Simulation summary

Ta5WRu6 (Immm) / r2SCAN+rVV10 / density of states within about 0.4 eV of the Fermi level 0.502 states/eV per atom